Calculated properties

According to GFN1-xTB (tight binding), trigonal Si3C [P3m1] has an electronic DOS in a window of about ±0.4 eV centered on the Fermi energy of 0.180 states/eV per atom.
At the MS2 level, monoclinic Ti4Nb2C3N3 [Pm] (under biaxial strain of +0.8% in the (001) plane) shows an electronic DOS in a window of about ±0.4 eV centered on the Fermi energy of 0.320 states/eV per atom.
At the PBE level, monoclinic Ti4Pt3NiSi8 [Pm] (uniaxially strained by -1% along [001]) shows an electronic DOS in a window of about ±0.4 eV centered on the Fermi energy of 0.584 states/eV per atom, an elastic strain energy of 0.578 meV per atom and a uniaxial stress (tension positive) of -1.339 GPa.
At the PBE level, monoclinic Li2Pd2PtSN8 [C2/m] (+0.75% shear deformation between [010] and [001]) shows an electronic DOS in a window of about ±0.4 eV centered on the Fermi energy of 0.569 states/eV per atom, an elastic strain energy of 0.081 meV per atom and a σ_shear of 0.318 GPa.